DFT results

- NiPtGe$_2$ (No. 11), (011) surface plane: RPBE (remark: on (011), O next to Ge, H to Ni and Pt) final-state energy E$_{FS}$ for H$_2$O dissociation (adjacent fragments, RPBE) -0.13 eV
- Ni$_5$Cu$_4$ (No. 139), (301) surface plane: RPBE (remark: on (301), O next to Ni, H to Cu and Ni) final-state energy E$_{FS}$ for H$_2$O dissociation (adjacent fragments, RPBE) -0.24 eV
- Pt$_4$Cu$_3$Ge (No. 139), (114) surface plane: RPBE (remark: on (114), O next to Ge, H to Cu and Pt) final-state energy E$_{FS}$ for H$_2$O dissociation (adjacent fragments, RPBE) 0.14 eV
- YIrGe$_2$ (No. 71), (103) surface plane: RPBE (remark: on (103), O next to Y, H to Ir) final-state energy E$_{FS}$ for H$_2$O dissociation (adjacent fragments, RPBE) -1.21 eV